| formula | space group | system | method | remark | result |
|---|---|---|---|---|---|
| P on Si's site near the interface of nitrided SiO2 on the polar faces of 4H-SiC | - | 0.7 Å into the 4H-SiC from interface 1, the Si face, (0001), of 4H-SiC against nitrided SiO2 | HISS | one site in one model; shallow levels aren't counted | stable charge across the gap of 4H-SiC 1 e |
| cubic boron nitride | F-43m, cubic | V_N–Si_B pair, charge -1, spin 1/2, about C1 symmetry, nucleus: N with 3 B at 1.54 to 1.56 Å and 1 Si at 1.89 Å, 4.03 Å from the atom with the most spin | HSE | - | isotropic ¹⁴N hyperfine coupling a 15.6 MHz; axial ¹⁴N hyperfine coupling b (A∥ = a + 2b) 2.22 MHz; quadrupole coupling eQVzz/h of ¹⁴N -1.26 MHz; field-gradient asymmetry η 0.31; net spin on the atom (in its Voronoi cell) 0.039 electrons; net s spin on the atom (in its PAW sphere) 0.005 electrons |